Calculated properties

In8PtY2 in No. 123 | r2SCAN meta-GGA | DOS at the Fermi level 0.37 per eV per atom
In2La3Sc in No. 65 | r2SCAN meta-GGA | DOS at the Fermi level 0.89 per eV per atom